Simulation summary

BaN2Zr (#166) by HSE06 -> elastic constant C44 79.14 GPa, ν (Hill average) 0.236, longitudinal wave velocity of the polycrystalline aggregate 6.452 km/s, shear sound speed (polycrystalline) 3.792 km/s, Θ_D (elastic) 499.6 K
AlCaLi2 (#194) by PET-OMAD-S (machine-learned potential) -> elastic constant C44 12.37 GPa, ν (Hill average) 0.251, longitudinal wave velocity of the polycrystalline aggregate 5.327 km/s, shear sound speed (polycrystalline) 3.070 km/s, Θ_D (elastic) 361.8 K
VFe3PtNi (Pmm2), at 2.5 GPa by PBEsol (remark: doubtful) -> cell parameter a 2.597 Å, unit-cell parameter b 3.514 Å, c-axis lattice parameter 7.746 Å, ρ_calc 11.09 g/cm3, mean nearest-neighbour distance 2.482 Å, mean bond length between the V site and its 12 nearest neighbours 2.535 Å
PtS2Se4V2 (#12) by r²SCAN+D3(BJ) -> average volume per atom 19.1 Å3/atom
TiPtGa (P63/mmc) by r²SCAN -> formation energy from the elements -0.90 eV/atom
SrCaMgPAs (Cmc21), +3.6% biaxial strain in the (100) plane by LDA -> calculated bandgap energy 1.01 eV
GaRu (#71) by r²SCAN (remark: doubtful) -> Hill-averaged shear modulus G_H 75.60 GPa, Young's modulus E in the Hill approximation 201.7 GPa, ν (Hill average) 0.334, longitudinal wave velocity of the polycrystalline aggregate 5.515 km/s, shear sound speed (polycrystalline) 2.755 km/s, Θ_D (elastic) 379.7 K
AlAsIn2P2 (#8) by GW (G₀W₀@r²SCAN) -> calculated direct gap E_g,dir 1.780 eV
Mn4TiW (#164) by HSE06 -> average volume per atom 12.0 Å3/atom
BaCoO8Se2 (#148), spins up-up-down by PBEsol -> mean nearest-neighbour distance 1.805 Å
Au2Mg3Pt (#123) by HSE06 -> calculated bandgap energy 0.00 eV
BiO5Tl2 (#15), -0.75% uniaxial strain along [100] by MACE-MPA-0 (machine-learned potential) -> total energy per atom referenced to zero strain 0.147 meV atom⁻¹, uniaxial tensile stress (negative in compression) -0.390 GPa